First-principles data

With ωB97X-D3(BJ), we obtain for the RhCl(CO)2 + GeH4 → RhH(CO)2 + GeH3Cl TS (ligand exchange, gas phase) (S = 0 pathway, step 1 of 2) a Ge-Cl distance (bond that the reaction forms) of 3.13 Å and a Ge-Cl Mayer bond order (bond that the reaction forms) of 0.06.